Calculated properties

## In3 P2 Sb1(0 1 0) surface [#44], film thickness 6.5 Å
AM05 results
remark: doubtful: it includes the strain energy of another functional's geometry
surface energy: 0.63 J/m²